Simulation summary

| crystal | case | method | remark | result |
|---|---|---|---|---|
| amorphous In-Ga-O with In:Ga = 3:1 | O atom (bonded to 3 In; 1.54 Å from the defect) at interstitial H (charge -1; as a hydroxyl; nearest metals Ga at 2.3 Å, In at 2.7 Å, In at 2.8 Å, In at 2.9 Å and In at 3.1 Å) | r2SCAN meta-GGA | such values missed their lab check; a learned potential made the glass; metals trap two of the electrons, and in HSE06 such forms are almost never as stable as charge +1; includes a lasting rearrangement of the glass | ¹⁷O quadrupole coupling constant (C_Q) 4.73 MHz; electric field gradient asymmetry parameter 0.82 |
| monoclinic Hf0.5Zr0.5O2, space group P21/c, with Ce substituted on 12.5% of the cation sublattice | coherent with the (001) plane of the polar phase at -2% biaxial strain, in its own most stable orientation, one SQS supercell (Hf14Zr14Ce4O64) | r²SCAN+rVV10 | not checked against measurements; the monoclinic phase is strongly distorted | ΔE vs. polar Pca21 film -3.2 meV per formula unit |
| the gas-phase ion-pair formation e⁻ + TiH(iPr)3 → Ti(iPr)3⁺ (rearranged) + H⁻ + e⁻ | - | PBE0-D3(BJ)//ωB97X-D3(BJ) | not checked against measurements | minimum energy thermochemically required for the reaction at 0 K 7.28 eV |
| dissociation of adsorbed CHOH into adsorbed HCO and H on the Al/Ru-terminated RuAl(110) surface | - | rev-vdW-DF2 | this method missed its lab check; further bonds break past the saddle | ETS − EIS, with the adsorbed reactant as initial state 0.69 eV |
| clean Al(111) single-crystal surface | ordered monolayer of the amine C10H6F17N (R-NH2 → RNH2*, R = 1H,1H,2H,2H-perfluorodecyl) | optB88-vdW on rev-vdW-DF2 geometries | this kind of calculation missed its lab check | coverage Γ of lowest E per molecule (tested at 2.42, 2.9 and 3.63) 2.42 molecules/nm² |
| fluorinated α-phase Al2O3(0001) with 10.2 F per square nanometre | ligand transfer F* + GeCl4 → Cl* + GeFCl3, which hands Cl to a top Al atom (originally bonded to 2 O and 2 F), 1.37 nm² supercell | r²SCAN+rVV10 | this method missed its lab check on barriers; the starting site has a lower form | activation barrier relative to the adsorbed state 0.43 eV; transition state energy with respect to the separated reactants -0.04 eV; energy barrier of the back reaction from the adsorbed products 0.38 eV |
| InGaZnO4 (amorphous, low density, 5.53 g/cm³) | O atom (of a hydroxyl; neighbours In at 2.18 Å (which has 6 O), In at 2.25 Å (6 O); H at 0.967 Å; 0.97 Å from the defect) at interstitial H (charge +1; as a hydroxyl; nearest metals In at 2.7 Å, In at 2.8 Å, In at 3.0 Å, Ga at 3.2 Å and Ga at 3.3 Å) | LAK on r²SCAN geometries | such values missed their lab check; a learned potential made the glass; includes a lasting rearrangement of the glass | ¹⁷O quadrupole coupling constant (C_Q) -7.08 MHz; electric field gradient asymmetry parameter 0.40 |
| Cu(110) without adsorbates | one impact of a neutral 25 eV Ar atom, 0 K slab, normal-incidence trajectory whose line lies 1.25 Å from one Cu at the top and 1.01 Å from another Cu 1.1 Å under the top | RPBE on r²SCAN geometries | not checked against measurements; one trajectory, not a mean | lasting change in total energy on going from the undisturbed target and free incident particle to the relaxed target plus any departed particles at rest 0.22 eV |
| the reaction SiHCl3* → SiHCl2* + Cl* on Co/Si-terminated CoSi(100) precovered with 1.9 (EtCp) per nm² | 1.56 nm² cell | rev-vdW-DF2 | this method missed its lab check on clean surfaces' barriers; DFT didn't follow the whole path | reverse reaction barrier with respect to separately adsorbed products 1.44 eV |
| bare Pd(111) | C atom (bonded to H, N and C, and to Pd of the surface; one of 2 alike) of intact adsorbed pyridine, coverage 0.95 per nm² | PBEsol ΔSCF on r²SCAN+rVV10 geometries | not checked against measurements | core-level C 1s binding-energy shift (relative to C bonded to H, N and C in gaseous pyridine, after adding the adsorbate-free surface's work function) -1.13 eV |
| solid Bi2(Et)4 | P21/c molecular crystal with 2 formula units in the primitive unit cell | rev-vdW-DF2 | - | mean Bi-Bi bond length 3.037 Å; average Bi-C bond distance 2.316 Å; closest intermolecular H···H contact 2.19 Å; min. intermol. C-H dist. 2.86 Å; closest intermolecular C···C contact 3.60 Å; closest intermolecular Bi···Bi contact 4.33 Å |
| V_Si near the interface of Hf0.5Zr0.5O2 over SiO2 on Si(001) | in Si, d = 1.7 Å from interface 1 (top Si(001) face/SiO2), site CN = 4 (Si) | HSE06 hybrid DFT | one site in one model; one charge is only metastable; a nearby site is lower; a lower state of another sort isn't counted; includes a wider rearrangement of the stack; not converged with the cell's size; this method missed its lab check | 0/-2 trap level above the silicon valence band edge 1.24 eV; Ec − E(0/-2), Si -0.11 eV; (0/-2) charge transition level above the VBM of amorphous SiO2 5.21 eV; CTL (0/-2) depth below the a-SiO2 CBM 2.26 eV; (0/-2) charge transition level above the VBM of amorphous Hf0.5Zr0.5O2 4.35 eV; CTL (0/-2) depth below the a-Hf0.5Zr0.5O2 CBM 0.96 eV |